Calculations on Ti₃Fe₂Zn in P4/mmm with PBEsol+DMFT yield a long-time d-shell moment in the paramagnet (maximum over sites) of 0.176 μ_B, a largest equal-time local magnetic moment of any d shell of 1.686 μ_B and a quasiparticle mass renormalisation of 1.280.
With PBEsol+DMFT, we obtain for CrMnAl₂ in P4mm a long-time d-shell moment in the paramagnet (maximum over sites) of 0.201 μ_B, a largest equal-time local magnetic moment of any d shell of 2.004 μ_B and a quasiparticle mass renormalisation of 1.330.
Calculations on the (11-20) face of Ru₂Ni₃Cu₂ in R-3m (3.9 Å thick film) with PBEsol+DMFT yield a long-time d-shell moment in the paramagnet (maximum over sites) of 0.684 μ_B, a largest equal-time local magnetic moment of any d shell of 1.645 μ_B and a quasiparticle mass renormalisation of 3.260.
With PBEsol+DMFT, we obtain for Cr substituting for Mn in LiCu3MnSe4 in P-43m (1 in 4) a long-time d-shell moment in the paramagnet (maximum over sites) of 3.877 μ_B and a largest equal-time local magnetic moment of any d shell of 4.000 μ_B.